{"formula": "hydrogen-terminated silicon (110) with one Si-H bond per top-layer atom", "case": "etch step Br2(g) → Br (held as an anion, near the surface but with no covalent bond to it) + Br (on the site's own Si and its neighbour Si), with the surface's Si-Si (the named bond) parted (the first reaction of Br2 near the Si-Si chain bond of (*Si)(*SiH)SiBr2; once the site has reacted with 1 HBr), supercell cross-section 1.25 nm²", "xc": "transition-state theory on HSE06-D3(BJ)//r2SCAN+rVV10 with a ωB97M-V cluster correction", "remark": "r2SCAN+rVV10 missed its lab check on barriers; another bond may react more easily", "base-10 logarithm of the reaction rate in s⁻¹ per unoccupied site, starting from the gaseous reactant at 1 Torr and 25 °C": -9.3, "base-10 logarithm of the reaction rate in s⁻¹ per unoccupied site, starting from the gaseous reactant at 1 Torr and 250 °C": -4.4, "base-10 logarithm of the reaction rate in s⁻¹ per unoccupied site, starting from the gaseous reactant at 1 Torr and 600 °C": -1.6, "base-10 logarithm of the first-order rate constant in s⁻¹ for reaction of the adsorbed reactant at 25 °C": -3.6, "base-10 logarithm of the first-order rate constant in s⁻¹ for reaction of the adsorbed reactant at 250 °C": 3.3, "base-10 logarithm of the first-order rate constant in s⁻¹ for reaction of the adsorbed reactant at 600 °C": 6.9}
{"formula": "α-cristobalite SiO2(101) with 4.9 single silanols per nm²", "case": "reaction O-AlH2(NEtMe2)* + H2O → O-AlH(OH)(NEtMe2)* + H2 (co-reactant's ligand exchange; following O-H* + AlH3(NEtMe2) → O-AlH2(NEtMe2)* + H2; the grafted Al is bonded to one O of the surface), 1.63 nm² cell", "xc": "transition-state theory on r2SCAN+rVV10", "remark": "this method missed its lab check on barriers", "base-10 logarithm of the forward reaction rate (s⁻¹ per vacant site) for the gaseous reactant at 1 Torr and 200 °C": 4.6, "base-10 logarithm of the forward reaction rate (s⁻¹ per vacant site) for the gaseous reactant at 1 Torr and 300 °C": 4.0, "base-10 logarithm of the forward reaction rate (s⁻¹ per vacant site) for the gaseous reactant at 1 Torr and 400 °C": 3.6, "log10 of the first-order rate constant in s⁻¹ for barrier crossing from the adsorbed state at 100 °C": 6.7, "log10 of the first-order rate constant in s⁻¹ for barrier crossing from the adsorbed state at 200 °C": 7.8, "log10 of the first-order rate constant in s⁻¹ for barrier crossing from the adsorbed state at 300 °C": 8.5}
{"formula": "H-covered Ge(111)", "case": "reaction Ga(CH3)3(g) + H* → Ga(CH3)2* + CH4(g) (exchange with a surface group; the two bonds swap partners) at a surface Ge atom, 1.25 nm² cell", "xc": "transition-state theory on rev-vdW-DF2//r2SCAN+rVV10", "remark": "not checked against measurements", "log₁₀ of the rate of crossing the barrier from the gas, per free site, in s⁻¹, at p = 1 Torr and T = 300 °C": -5.0, "log₁₀ of the rate of crossing the barrier from the gas, per free site, in s⁻¹, at p = 1 Torr and T = 400 °C": -4.2, "log₁₀ of the rate of crossing the barrier from the gas, per free site, in s⁻¹, at p = 1 Torr and T = 500 °C": -3.6, "log₁₀ of the first-order rate constant for reaction from the adsorbed state, in s⁻¹, at 300 °C": 4.0, "log₁₀ of the first-order rate constant for reaction from the adsorbed state, in s⁻¹, at 400 °C": 5.1, "log₁₀ of the first-order rate constant for reaction from the adsorbed state, in s⁻¹, at 500 °C": 6.0}
{"formula": "β-Si3N4(0001) at surface densities of 6.0 F nm⁻² and 6.0 NH nm⁻²", "case": "etch step (*N)SiF3 + CH3F(g) → *N(CH3) + SiF4(g) (CH3F breaking the last Si-N back bond; once the site has reacted with 2 HF), supercell cross-section 1.50 nm²", "xc": "transition-state theory on HSE06-D3(BJ)//r2SCAN+rVV10", "remark": "r2SCAN+rVV10 missed its lab check on barriers", "base-10 logarithm of the reaction rate in s⁻¹ per unoccupied site, starting from the gaseous reactant at 1 Torr and 25 °C": -51.1, "base-10 logarithm of the reaction rate in s⁻¹ per unoccupied site, starting from the gaseous reactant at 1 Torr and 250 °C": -28.6, "base-10 logarithm of the reaction rate in s⁻¹ per unoccupied site, starting from the gaseous reactant at 1 Torr and 600 °C": -16.4, "base-10 logarithm of the first-order rate constant in s⁻¹ for reaction of the adsorbed reactant at 25 °C": -46.1, "base-10 logarithm of the first-order rate constant in s⁻¹ for reaction of the adsorbed reactant at 250 °C": -21.7, "base-10 logarithm of the first-order rate constant in s⁻¹ for reaction of the adsorbed reactant at 600 °C": -8.6}